F-bearing amorphous HfO₂, rearranged, recoil ejection of HfF4 from the surface, E_kick = 11.81 eV away from the surface along its normal, on HfF₄ as a whole incl. bridging ligands, single run, 2 Hf-O and 3 F-Hf anchoring bonds, Hf 1.90 Å below the topmost atom, 1.19 nm² cell, 0 K
functional: r2SCAN molecular dynamics
remark: may be off, as the trajectory didn't conserve energy well; a learned potential made the glass
net spin moment inside the atomic spheres of the HfF₄ at 20.04 fs: 0.00 Bohr magnetons
net spin moment inside the atomic spheres of the HfF₄ at 38.04 fs: 0.00 Bohr magnetons
net spin moment inside the atomic spheres of the HfF₄ at 65.04 fs: 0.00 Bohr magnetons
net spin moment inside the atomic spheres of the HfF₄ at 100.95 fs: 0.00 Bohr magnetons
net spin moment inside the atomic spheres of the HfF₄ at 150.57 fs: 0.00 Bohr magnetons
net spin moment inside the atomic spheres of the HfF₄ at 220.09 fs: 0.00 Bohr magnetons